At the HISS level, In(Si)-O(i) in diamond cubic elemental silicon (space group Fd-3m) (net spin 0 μB at charge +1 and 1 μB at charge 0) (remark: other motions may carry the capture; such barriers missed their lab check, and real ones can be far lower) shows a Marcus capture barrier (electron capture at charge +1) of 0.55 eV.

According to DFT-r2SCAN, the point defect V(Ga) in cubic gallium(III) phosphide (net spin 3 μB at charge 0 and 2 μB at charge -1) (remark: the spin is unsure; the carrier changes its orbital on the way; such barriers missed their lab check, and real ones can be far lower) has a Marcus capture barrier (electron capture at charge 0) of 2.23 eV and a Marcus capture barrier (hole capture at charge -1) of 0.01 eV.

At the DFT-HSE06 level, a vacancy of O next to interstitial H in HfZrO4 (space group Pc) (on the O site with 2 Hf + 2 Zr neighbours at a mean 2.19 Å, net spin 0 μB at charge -1 and 1 μB at charge -2, in a metastable form at charge -2) (remark: from an extrapolated curve; such barriers missed their lab check, and real ones can be far lower) shows a Marcus capture barrier (electron capture at charge -1) of 0.07 eV.

According to DFT-r2SCAN, Fe(Ga)-H(i) in monoclinic gallia (on the Ga site with 6 O neighbours at a mean 2.00 Å, net spin 5 μB at charge +1 and 4 μB at charge 0, in a metastable form at charge +1) (remark: the host also self-traps holes; from an extrapolated curve; such barriers missed their lab check, and real ones can be far lower) has a Marcus capture barrier (hole capture at charge 0) of 0.85 eV.

At the DFT-HSE06 level, the point defect V(N) in c-boron nitride (net spin 0 μB at charge +1 and 1 μB at charge 0) (remark: the carrier changes its orbital on the way; such barriers missed their lab check, and real ones can be far lower) shows a Marcus capture barrier (electron capture at charge +1) of 0.02 eV and a classical capture barrier from the configuration-coordinate curves (hole capture at charge 0) of 2.50 eV.

According to DFT-r2SCAN, the point defect Tc(Ti) in tetragonal strontium titanium oxide (net spin 0 μB at charge +3 and 1 μB at charge +2) (remark: depends on the cell's size; may include a distortion of the host itself; such barriers missed their lab check, and real ones can be far lower) has a Marcus capture barrier (electron capture at charge +3) of 0.17 eV, a classical capture barrier from the configuration-coordinate curves (hole capture at charge +2) of 0.01 eV and a Marcus capture barrier (hole capture at charge +2) of 0.01 eV.

According to DD-r²SCAN, Mg(Hf)-Ti(Hf) in m-hafnium dioxide (net spin 0 μB at charge 0 and 1 μB at charge -1, in a metastable form at charge -1) (remark: one charge is never the lowest (negative U); such barriers missed their lab check, and real ones can be far lower) has a Marcus capture barrier (electron capture at charge 0) of 0.42 eV.

According to DD-r²SCAN, C(Si)-V(N) in beta-trisilicon tetranitride (on the N site with 3 Si neighbours at a mean 1.73 Å, net spin 0 μB at charge +1 and 1 μB at charge 0) (remark: other motions may carry the capture; such barriers missed their lab check, and real ones can be far lower) has a Marcus capture barrier (electron capture at charge +1) of 1.20 eV.

According to DFT-HSE06, the point defect C(O) in monoclinic zirconium oxide (on the O site with 3 Zr neighbours at a mean 2.09 Å, net spin 2 μB at charge +2 and 1 μB at charge +1, in a metastable form at charge +1) (remark: one charge is never the lowest (negative U); the spin is unsure; such barriers missed their lab check, and real ones can be far lower) has a Marcus capture barrier (electron capture at charge +2) of 0.35 eV.

According to DD-r²SCAN, P(Ge)-V(Ge) in germanium-I (net spin 0 μB at charge -1 and 1 μB at charge -2) (remark: the spin is unsure; other motions may carry the capture; depends on the cell's size; such barriers missed their lab check, and real ones can be far lower) has a Marcus capture barrier (hole capture at charge -2) of 0.75 eV.

According to DFT-HSE06, the point defect N(i) in 2H-aluminium nitride (net spin 0 μB at charge +3 and 1 μB at charge +2) (remark: the carrier changes its orbital on the way; such barriers missed their lab check, and real ones can be far lower) has a Marcus capture barrier (hole capture at charge +2) of 0.28 eV.

According to DFT-HSE06, the point defect S(C) in cubic diamond (carbon) (net spin 0 μB at charge +2 and 1 μB at charge +1) (remark: such barriers missed their lab check, and real ones can be far lower) has a Marcus capture barrier (hole capture at charge +1) of 2.09 eV.

According to DFT-HSE06, the point defect Y(Sn) in rutile stannic oxide (net spin 1 μB at charge 0 and 0 μB at charge -1) (remark: from an extrapolated curve; such barriers missed their lab check, and real ones can be far lower) has a Marcus capture barrier (electron capture at charge 0) of 0.29 eV, a classical capture barrier from the configuration-coordinate curves (hole capture at charge -1) of 0.07 eV and a Marcus capture barrier (hole capture at charge -1) of 0.08 eV.

At the DD-r²SCAN level, N(C)-N(i) in 4H-carborundum (space group P6_3mc) (on the quasi-cubic site of C, net spin 1 μB at charge +1 and 0 μB at charge 0, in a metastable form at charge 0) (remark: it has rearranged away from the named sites; other motions may carry the capture; the carrier changes its orbital on the way; such barriers missed their lab check, and real ones can be far lower) shows a Marcus capture barrier (electron capture at charge +1) of 0.09 eV.

According to DFT-r2SCAN, Be on Ga's site next to a vacancy of Ga in wurtzite GaN (space group P63mc) (net spin 3 μB at charge -1 and 2 μB at charge -2, in a metastable form at charge -2) (remark: the spin is unsure; such barriers missed their lab check, and real ones can be far lower) has a Marcus capture barrier (electron capture at charge -1) of 0.39 eV and a Marcus capture barrier (hole capture at charge -2) of 0.56 eV.

At the HISS level, the point defect Rh(i) in zinc blende gallium(III) arsenide (net spin 2 μB at charge +1 and 1 μB at charge 0) (remark: such barriers missed their lab check, and real ones can be far lower) shows a Marcus capture barrier (hole capture at charge 0) of 0.89 eV.

According to DFT-r2SCAN, the point defect N(O) in hexagonal lanthanum(III) oxide (net spin 0 μB at charge +7 and 1 μB at charge +6, in a metastable form at charge +6) (remark: it has rearranged away from the named sites; one charge is never the lowest (negative U); an unsure charge correction; the carrier changes its orbital on the way; such barriers missed their lab check, and real ones can be far lower) has a Marcus capture barrier (electron capture at charge +7) of 0.02 eV.

At the HISS level, Hf(In)-V(O) in cubic indium sesquioxide (on the In site with 6 O neighbours at a mean 2.19 Å, net spin 1 μB at charge +2 and 0 μB at charge +1) (remark: the pair isn't bound at some charges; the host also self-traps holes; from an extrapolated curve; such barriers missed their lab check, and real ones can be far lower) shows a Marcus capture barrier (hole capture at charge +1) of 1.42 eV.